With r2SCAN, we obtain for Sc3Zr3ReTe2 [P-62m] a mass density of 7.03 g/cm^3, a cohesive energy (E_coh) of 5.22 eV/atom and a total density of states (TDOS) at EF of 1.082 per eV per atom.